First-principles data

- Ni_4 supported on the 0.5 ML (2×1) phase of O chemisorbed in the threefold hollows of W(110): r2SCAN+rVV10 (remark: this method missed its lab check; reactions weren't searched for, so a lower one may exist) energy difference E(surface bonds broken) − E(lowest intact form) -0.81 eV
- amorphous ternary oxide containing indium and zinc in a mole ratio of 2 to 1, O atom (neighbours Zn at 2.05 Å (which has 5 O), In at 2.07 Å (5 O), In at 2.20 Å (5 O), In at 2.38 Å (6 O); 3.78 Å from the defect) at an O vacancy (charge 0; the missing O was bonded to 3 In and 1 Zn; nearest metals Zn at 1.8 Å, In at 1.8 Å, In at 2.5 Å, In at 2.7 Å and Zn at 3.8 Å): r2SCAN with a full core hole (remark: such values missed their lab check; a learned potential made the glass) O K-edge absorption onset shift relative to the same atom without the defect -0.53 eV, O K-edge XANES centroid shift (same atom, with defect minus without) -0.22 eV
- β-silicon nitride, Si on the N site paired with Mg at the Si position, in its lowest form at each charge: DD-r2SCAN (remark: not checked against measurements) V_rel (q = 0) 6.9 Å^3
- interstitial O near the interface of Al2O3 on cation-terminated In0.5Ga0.5As(001), 0.7 Å into the In0.5Ga0.5As from interface 2, the lower cation-terminated (001) face of In0.5Ga0.5As against Al2O3, bonded to 1 As + 1 In at charge +2, bonded to 1 Al + 1 Ga + 1 In at charge -2: HISS (remark: one site in one model; shallow levels aren't counted; includes a wider rearrangement of the stack; the defect moves or rebonds away from this site; a charge may be bound only by the small cell; its depth differs with its charge) stable defect charge at EF − EV = 0, with EV that of In0.5Ga0.5As 0.00 e, stable charge state for the Fermi level at the In0.5Ga0.5As conduction band minimum -2 e
- wurtzite aluminum nitride, Mo at the Al position, net spin 2 μB at charge +1 and 1 μB at charge 0: DD-r2SCAN (remark: the spin is unsure) (1+/0) thermodynamic transition level above the valence band edge 4.33 eV, donor ionization energy (1+/0) 2.32 eV
- low-cristobalite SiO2 (101) facet terminated by single silanols at 4.9/nm², Si atom (in C6H18ClGaSbSi2; bonded to 3 C and Sb; one of 2 alike) of the adsorbed product of the step O-GaCl2* + Sb(SiMe3)3 → O-GaCl(Sb(SiMe3)2)* + SiMe3Cl (earlier: GaCl3 monomer binds at O-H and loses Cl as HCl), coverage 0.61 per nm²: PBEsol ΔSCF on r2SCAN+rVV10 geometries (remark: its lab check passed, but had no case like this; the product may have lower forms; less sure, as electrons probably drifted into a level that the hole pulls down) EB(Si 2p3/2) (adsorbate-free surface E_vac = 0, calibrated to one experimental line) 105.56 eV, XPS chemical shift of Si 2p3/2 from the substrate component -2.84 eV
- amorphous InGaZnO4 with 6.9 OH per nm², reaction O-H* + Ta(NMe2)5 → O-Ta(NMe2)4* + HNMe2 (first ligand exchange), 1.16 nm² cell: rev-vdW-DF2//r2SCAN+rVV10 (remark: r2SCAN+rVV10 missed its lab check on barriers; a barrierless path may exist; crowded by its periodic images; one patch of a glass that a learned potential made; the saddle may be that of another motion) activation energy referenced to an intermediate 0.30 eV, ETS − E(separated reactants) -1.36 eV
- α-germanium, Cu at a substitutional site, at the measured lattice, charge -2, spin 1/2, about Cs symmetry, nucleus: Cu with 4 Ge at 2.30 to 2.35 Å, part of the defect, 2.35 Å from the atom with the most spin: DFT-HSE06 (remark: not checked against measurements; probably depends on the cell's size; sensitive to the k-mesh) nuclear quadrupole coupling constant e²qQ/h of ⁶³Cu -36.5 MHz, electric field gradient asymmetry parameter 0.06
- 3C-SiC [F-43m], P on Si's site next to a vacancy of Si, in the lowest form on its migration path: DFT-HSE06 (remark: a rival form or path lies close; not checked against measurements) lowest eigenvalue of the elastic dipole tensor in charge state 0 (positive for lattice expansion) -34.8 eV, intermediate eigenvalue of the elastic dipole tensor in charge state 0 (positive for lattice expansion) -7.8 eV, P1 in the 0 charge state (elastic dipole principal values ordered P1 ≥ P2 ≥ P3, positive for dilatation of the crystal) 2.0 eV
- GaN(10-10) with OH singly capping each uppermost Ga and H singly capping each uppermost N, at an adsorbed HF loading of 2.0 per nm², 0.99 nm² cell: r2SCAN+rVV10 (remark: a rebuilt layer, which a real surface needn't reach) ΔE_vac vs. the unmodified surface (referenced to the potential deep in the slab) -0.39 eV
- 6-atom molybdenum nucleus on the clean IrO2(110) surface, lowest form found, unreacted with the surface: r2SCAN+rVV10 (remark: this method missed its lab check; may include a change of the surface itself; a larger cell may hold a lower, longer shape; rests on an intact structure that is metastable against reacting with the surface; the thin slab distorts) binding energy per atom relative to isolated adatoms (positive = bound) 0.20 eV, E_detach (one atom to an isolated adatom) -0.03 eV
- ZrS2 (zirconium disulfide) [P-3m1], 1T polytype, in shear on (0001) along [1-100], other stresses relaxed: r2SCAN+rVV10 (remark: the indices depend on the axes' setting, which may be turned 180° about c from the usual one) ρv² of the slowest elastic wave under 8.8% shear strain 0.3 GPa
- amorphous indium gallium zinc oxide with an atomic ratio of In:Ga:Zn = 5:1:6, O atom (neighbours Ga at 2.00 Å (which has 5 O), Zn at 2.01 Å (4 O), In at 2.06 Å (4 O), Zn at 2.06 Å (4 O); 1.72 Å from the defect) at an O vacancy (charge +2; the missing O was bonded to 2 In and 2 Zn; nearest metals Zn at 2.2 Å, In at 2.2 Å, Zn at 2.6 Å, In at 2.6 Å and Ga at 3.3 Å): DFT-r2SCAN (remark: not checked against measurements; a learned potential made the glass; without the cell's charged background, about 0.2 eV higher per unit of positive charge; with the core hole its sign may differ) initial-state contribution to the O 1s binding energy shift from the average over O atoms in the defect-free film 1.18 eV, initial-state O 1s core-level shift (CLS) from the same atom's binding energy in the pristine structure 0.99 eV
- H-precovered GaN(000-1), neutral Ca atom on Ga's site, H on three top atoms in four, 1.05 nm² cell: r2SCAN+rVV10 (remark: this method missed its lab check; may include the trapping of the dopant's carrier; the polar slab has an unscreened field) energy change on moving the atom from the sixth layer to the second layer -0.89 eV
- gaseous Al(OH)(Me-amd)2, name: bis(N,N'-dimethylacetamidinato)(hydroxo)aluminium: ωB97X-D3(BJ) widest N–Al–O angle 122 degrees
- reaction Ti(N(CH3)2)3(Cp)* → Ti(CH3NCH2)(N(CH3)2)2(Cp)* + H* on Si-terminated C54-TiSi2(111) precovered with 8.8 Cl per nm², 1.82 nm² cell: harmonic transition-state theory on optB88-vdW//rev-vdW-DF2 (remark: the same calculation in rev-vdW-DF2 missed its lab check on clean surfaces' barriers; the surface itself rearranges; counts from the reactant's rearranged layer; may include a further rebuilding of the surface; any barrier to entering the layer is left out; only an estimate, as no saddle converged; may be too fast, as any rise to the separated fragments isn't counted) log10(sr) at 300 °C, with sr the reactive sticking coefficient without blocking by the layer -1.0
- Si-doped GaP (F-43m, 3.9×10²⁰ cm⁻³, 1.56% of P sites substituted), periodic array of neutral dopants, at the undoped r2SCAN lattice, no spin-orbit coupling: DFT-r2SCAN (remark: not checked against measurements) p/NA 1
- HCOOH* dissociation to COOH* + H* on (CH3)3CN/Mo(110) with 1.7 (CH3)3CN species/nm², 1.75 nm² cell: harmonic transition-state theory on r2SCAN+rVV10//rev-vdW-DF2 (remark: the same calculation in rev-vdW-DF2 missed its lab check on clean surfaces' barriers; any barrier to entering the layer is left out) log10(sr) at 300 °C, with sr the reactive sticking coefficient without blocking by the layer 0.0
- monoclinic hafnium oxide, W at the Hf position paired with Ca at the Hf position, charge +1, spin 1/2, about C1 symmetry, nucleus: O with 3 Hf at 2.04 to 2.16 Å, 2.61 Å from the atom with the most spin: DD-PBE0 on HSE06 geometries (remark: this charge is never the stable one) a_iso(¹⁷O) -15.4 MHz, ¹⁷O anisotropic HFCC A_aniso (A∥ = A_iso + 2A_aniso) -16.7 MHz, e²qQ/h for ¹⁷O -1.69 MHz, integrated spin magnetization in the atom's Voronoi volume 0.098 electrons
- layered hexagonal (held flat) GaN with Zn on 8.33% of the cation sites and Ti on 8.33% of the cation sites, clamped to the wurtzite phase's (0001) plane at +2% biaxial strain, one quasi-random Ga40Zn4Ti4N48 cell: DFT (LDA) (remark: not checked against measurements) energy relative to the wz film 364.7 meV per formula unit
- amorphous ternary oxide containing gallium and zinc in a mole ratio of 2 to 1, Zn atom (bonded to 4 O; to 5 O without the defect; 2.71 Å from the defect) at an O vacancy (charge +2; the missing O was bonded to 2 Ga and 2 Zn; nearest metals Ga at 2.1 Å, Ga at 2.3 Å, Zn at 2.4 Å, Zn at 2.7 Å and Ga at 3.6 Å): DFT-r2SCAN (remark: such values missed their lab check; a learned potential made the glass) C_Q (e²qQ/h) of ⁶⁷Zn 20.3 MHz, quadrupolar asymmetry parameter ηQ 0.25
- OH-terminated α-Al2O3(0001) with a bridging-OH coverage of 15.3 per nm², reaction O-H* + (O)2MoCl3* → (O)3MoCl2* + HCl (later ligand exchange; following O-H* + MoCl5 → O-MoCl4* + HCl and then O-H* + O-MoCl4* → (O)2MoCl3* + HCl; the grafted Mo is bonded to two O and one OH of the surface), 1.37 nm² cell: HSE06-D3(BJ)//r2SCAN+rVV10 (remark: not checked against measurements) ΔE_rxn (separated products) 1.03 eV, reaction energy to separated products at the most favourable site found 0.97 eV, energy change of reaction up to the adsorbed products 0.50 eV, energy of desorption of the gaseous product 0.53 eV
- polar orthorhombic (Pca21) HfO2 with La on 12.5% of the cation sites and compensating vacancies on 3.12% of the O sites, with the dopants filling adjacent cation planes in turn, normal to the polar phase's a axis, stress-free, Hf28La4O62 cell, single domain, axis 1 the long one and 3 along the polarization as counted from fluorite: DFT-PBEsol (remark: not checked against measurements) d33 -1.0 pm/V, d31 -0.6 pm/V, d32 -1.5 pm/V, d15 0.7 pm/V, d24 11.5 pm/V, d33,f (clamped film, along c) -1.70 pm/V
- clean (110) surface of tantalum, C atom (in C2H6Ga; bonded to 3 H and Ga, and to Ta of the surface) of the adsorbed product of the step GaMe3 → GaMe2* + Me*, coverage 0.81 per nm²: PBEsol ΔSCF on r2SCAN+rVV10 geometries (remark: not checked against measurements; the product may have lower forms) ΔBE(C 1s) vs. C bonded to 3 H and Ga in GaMe3(g) (adsorbate-free surface work function added) -1.06 eV